Computed values

PBEsol predicts that Au₆Zn (R3̄) (5 GPa) has an average DOS within approximately ±0.2 eV of the Fermi level of 0.284 states/eV per atom.
BEEF-vdW gives SrZn₂YTe₄ (P2/m) an average DOS within approximately ±0.2 eV of the Fermi level of 0.459 states/eV per atom.
PBEsol gives Zr₂Ta₃NbN₂ (P4mm) ((001) biaxial strain, ε = +0.8%) an average DOS within approximately ±0.2 eV of the Fermi level of 0.612 states/eV per atom, an E(ε) − E(0) of 1.929 meV per atom and a mean in-plane normal stress in the tension-positive convention of 2.581 GPa.
LDA (VWN) predicts that NiAs-type PtSn (P6₃/mmc) has an average DOS within approximately ±0.2 eV of the Fermi level of 0.369 states/eV per atom and a mean Fermi velocity ⟨v_F⟩ of 9.689 10⁵ m/s.
WC gives Zr₃PdNiCuAl₃ (P6̄) ((112̄0) biaxial strain, ε = +1.5%) an average DOS within approximately ±0.2 eV of the Fermi level of 0.636 states/eV per atom.
PBEsol predicts that Ta₅Ni (P4/mmm) has an average DOS within approximately ±0.2 eV of the Fermi level of 1.149 states/eV per atom.
LDA (VWN) predicts that Ir₇Ag (Fm3̄m) has an average DOS within approximately ±0.2 eV of the Fermi level of 1.360 states/eV per atom.
v2-sregTM gives PuGaSn (P6/mmm) an average DOS within approximately ±0.2 eV of the Fermi level of 1.303 states/eV per atom, a spin polarization near E_F of 62.89 % and a largest local spin magnetic moment μ_spin of 5.327 μB.
rev-vdW-DF2 predicts that PdNiPtSi₂ (Pmc2₁) has an average DOS within approximately ±0.2 eV of the Fermi level of 0.152 states/eV per atom.
revTPSS gives TaNbWRu₃ (P4mm) an average DOS within approximately ±0.2 eV of the Fermi level of 0.897 states/eV per atom.
WC predicts that 1T-palladium diselenide (P3̄m1) has an average DOS within approximately ±0.2 eV of the Fermi level of 0.411 states/eV per atom and a mean Fermi velocity ⟨v_F⟩ of 5.095 10⁵ m/s.
LDA (VWN) gives Sn2C (Fm-3m) an average DOS within approximately ±0.2 eV of the Fermi level of 0.269 states/eV per atom and a mean Fermi velocity ⟨v_F⟩ of 7.541 10⁵ m/s.
TASK predicts that HfCo2Ni2Ga3 (P-4m2) has an average DOS within approximately ±0.2 eV of the Fermi level of 0.713 states/eV per atom.
HSE06 gives lutetium monogermanide (Cmcm) (using the YGe cell parameters) an average DOS within approximately ±0.2 eV of the Fermi level of 0.381 states/eV per atom, a mean Fermi velocity ⟨v_F⟩ of 6.071 10⁵ m/s, a Hill-averaged shear modulus G_H of 47.02 GPa, an E_VRH of 114.0 GPa, a Poisson's ratio (Voigt–Reuss–Hill average) of 0.212 and an aggregate compressional wave velocity V_P of 3.766 km/s.
r²SCAN gives CoPtNi₂Si₅ (Imm2) ((001) biaxial strain, ε = +3%) an average DOS within approximately ±0.2 eV of the Fermi level of 0.379 states/eV per atom, an E(ε) − E(0) of 12.32 meV per atom and a mean in-plane normal stress in the tension-positive convention of 5.003 GPa.
PBEsol gives CdZn (Pm-3m) an average DOS within approximately ±0.2 eV of the Fermi level of 0.378 states/eV per atom.
PBEsol gives Ti₄RhCu (Cmmm) an average DOS within approximately ±0.2 eV of the Fermi level of 0.551 states/eV per atom.
LDA+SOC gives trigonal GST (remark: doubtful: the k-mesh, or the interpolation on it, may be too coarse) an average DOS within approximately ±0.2 eV of the Fermi level of 0.116 states/eV per atom.
PBEsol gives EuAg₂Si₂ (I4/mmm) ((110) biaxial strain, ε = -1.6%) an average DOS within approximately ±0.2 eV of the Fermi level of 1.329 states/eV per atom, a spin polarization near E_F of 79.53 %, a largest local spin magnetic moment μ_spin of 6.452 μB, an E(ε) − E(0) of 5.147 meV per atom and a mean in-plane normal stress in the tension-positive convention of -2.825 GPa.
r²SCAN predicts that WMo₅N₃ (P3m1) (under biaxial strain of +3% in the (0001) plane, other dimensions fixed) has an average DOS within approximately ±0.2 eV of the Fermi level of 0.586 states/eV per atom, an E(ε) − E(0) of 47.24 meV per atom and a mean in-plane normal stress in the tension-positive convention of 19.59 GPa.
r²SCAN predicts that IrNiSi (P4/nmm) has an average DOS within approximately ±0.2 eV of the Fermi level of 0.769 states/eV per atom, a Hill-averaged shear modulus G_H of 80.83 GPa, an E_VRH of 219.7 GPa, a single-crystal elastic constant C11 of 319.4 GPa, a single-crystal elastic constant C12 of 225.5 GPa and a single-crystal elastic constant C13 of 208.6 GPa.
HSE06 gives MgZrBi (P4/nmm) an average DOS within approximately ±0.2 eV of the Fermi level of 0.209 states/eV per atom.
SCAN predicts that Nb6MoPd (Cmmm) (at 12 GPa) has an average DOS within approximately ±0.2 eV of the Fermi level of 0.712 states/eV per atom.
r²SCAN predicts that Rb₃K₂HgSb₂ (R3̄m) has an average DOS within approximately ±0.2 eV of the Fermi level of 0.565 states/eV per atom.
LAK predicts that Hf₄MoWPb₂ (P4/mmm) has an average DOS within approximately ±0.2 eV of the Fermi level of 0.413 states/eV per atom.
BEEF-vdW gives NbZnI₄ (C2/m) (using the NbCdI₄ cell parameters) an average DOS within approximately ±0.2 eV of the Fermi level of 0.785 states/eV per atom.
r²SCAN gives Y₃AgO (P4/mbm) an average DOS within approximately ±0.2 eV of the Fermi level of 0.657 states/eV per atom.
HSE06 predicts that HgRhSi₂ (P4/nmm) has an average DOS within approximately ±0.2 eV of the Fermi level of 0.278 states/eV per atom.
AM05 gives AuNi₄In (Cmmm) an average DOS within approximately ±0.2 eV of the Fermi level of 1.284 states/eV per atom.
r²SCAN predicts that MnPt₂Co₃ (C2/m) (remark: doubtful: two programs disagree under PBEsol) has an average DOS within approximately ±0.2 eV of the Fermi level of 0.695 states/eV per atom and a spin polarization near E_F of -54.53 %.
MS-PBEl gives PdAuSn (R3m) an average DOS within approximately ±0.2 eV of the Fermi level of 0.406 states/eV per atom and a mean Fermi velocity ⟨v_F⟩ of 8.946 10⁵ m/s.
LDA gives rhodium germanide (F4̄3m) an average DOS within approximately ±0.2 eV of the Fermi level of 0.397 states/eV per atom and a mean Fermi velocity ⟨v_F⟩ of 8.268 10⁵ m/s.